- TiWSi4 (titanium tungsten silicide) (No. 22): r2SCAN, with independent particles film's extinction coefficient k at 365 nm 2.32, film's refractive index n at 365 nm 3.91
- MgS (Fm-3m), temperature: 300, grain: 20: Boltzmann equation in PET-MAD, on a structure that the potential relaxed and DFT didn't mean lattice thermal conductivity in grains of 20 nm at 300 K by the Boltzmann equation in a learned potential 7.85 W/(m K)
- Sc5Ni2Au3Sn3Bi2 (No. 44): hybrid DFT (HSE06) calculated band gap 0.00 eV
- MgMnGe3O8 (No. 186): r2SCAN+U largest atomic moment 4.17 μB, magnetisation 0.00 T, lead of parallel spins over the best other order -1 meV per magnetic atom
- Ba4MgTiNb2O12 (No. 166): DFT (r2SCAN) volume 13.5 Å³/atom
- MgAl2 intermetallic (No. 194): DFT (r2SCAN) formation energy -0.01 eV/atom
- Ho3Zr2Al4 intermetallic (No. 193): DFT (r2SCAN) shear modulus 43 GPa, Young's modulus 109 GPa
- Fe3O5 (iron oxide) (No. 63): DFT (r2SCAN) density 4.67 g/cm³, energy above competing phases 44 meV/atom, cohesive energy 5.07 eV/atom